Formula  Space group  Case  Functional  E_vac − EF [eV]
Ca3Cu4Si4  Immm  (015) surface  DFT-r2SCAN  3.26
Li-Mg-Au compound Li₄MgAu  P6/mmm, No. 191  (101̄0) slab  DFT-r2SCAN  3.06
B20 rhodium silicide  P2₁3, No. 198  (110) slab  DFT-PBEsol  5.04
magnesium technetium nitride Mg₃TcN₄  Pmn2₁, No. 31  (110) slab  DFT-r2SCAN  2.33